Computed values

## NiPt3Si4 (space group P21/m), dilute Sb solute
r2SCAN results
heat of solution of Sb: 0.92 eV
heat of solution of Sb at saturation: 1.21 eV
change of volume by one atom of Sb: 9.7 Å³
excess of the heat at saturation over that from the element: 0.29 eV

## CoNiSi2 (space group P21), dilute Sb solute
r2SCAN results
heat of solution of Sb: 2.65 eV
heat of solution of Sb at saturation: 2.65 eV
change of volume by one atom of Sb: 10.6 Å³
excess of the heat at saturation over that from the element: 0.00 eV

## PtSi2 (space group Fm-3m), single antimony impurity atom
r2SCAN results
heat of solution of Sb: 1.64 eV
heat of solution of Sb at saturation: 1.81 eV
change of volume by one atom of Sb: 13.6 Å³
excess of the heat at saturation over that from the element: 0.18 eV

## Co3NiSi4 (space group P1), single antimony impurity atom
r2SCAN results
heat of solution of Sb: 2.75 eV
heat of solution of Sb at saturation: 2.75 eV
change of volume by one atom of Sb: 10.6 Å³
excess of the heat at saturation over that from the element: 0.00 eV